DFT results

At the r2SCAN+SOC level, Ta₄AlSi [I422, no. 97] shows a cell volume per atom of 16.5 Å³/atom.

At the DFT-LDA level, a (110) slab of TiRhAs [F4̄3m, no. 216] (thickness t = 6.2 Å) shows a theoretical electronic band gap of 0.00 eV.

According to DFT-LDA, ordered Ga₀.₈Al₀.₂P₀.₆Sb₀.₄ [Cm, no. 8] has an electron effective mass m* of 0.21 m_0.

At the HSE06 hybrid DFT level, MgSc₂SnO₆ [P3̄m1, no. 164] shows a theoretical electronic band gap of 1.92 eV.